{"compound": "PaCl3F2", "space_group": "C2/m", "method": "HSE06", "calculated Eg [eV]": 4.10}
{"compound": "Rb3InSn4", "space_group": "Cmcm", "method": "HSE06", "calculated Eg [eV]": 0.98}
{"compound": "GaF₃·2H₂O", "space_group": "No. 12", "method": "r2SCAN+rVV10", "mean atomic volume [A^3/atom]": 8.9}
{"compound": "K2Cu2Cd(CN)6", "space_group": "C2/m", "method": "r2SCAN", "ρ [g/cm³]": 2.53, "crystal binding energy relative to isolated atoms [eV atom⁻¹]": 4.92}
{"compound": "TlCu₂IBr₂", "space_group": "No. 63", "method": "r2SCAN", "calculated Eg [eV]": 2.14}
{"compound": "lanthanum cobalt chromium oxide La₂CoCrO₆", "space_group": "No. 14", "method": "r2SCAN", "mean atomic volume [A^3/atom]": 11.4}
{"compound": "MnVO₃(AsO₄)", "space_group": "No. 1", "method": "r2SCAN+U", "mean atomic volume [A^3/atom]": 12.0}
{"compound": "lithium manganese oxide Li₅Mn₃O₈", "space_group": "No. 22", "method": "r2SCAN+U", "ρ [g/cm³]": 4.06, "E_compound − E_competing phases [meV atom⁻¹]": 32, "Fermi-level density of states [per eV per atom]": 0.05}